{"compound": "Ti₃C₂As", "space_group": "P6₃/mmc, No. 194", "system": "face: (1 0 0), rich: C", "method": "r²SCAN", "surface energy of the lowest termination of (100) at the C-rich limit [J/m²]": 1.78, "work function of the lowest termination of (100) at the C-rich limit [eV]": 4.44}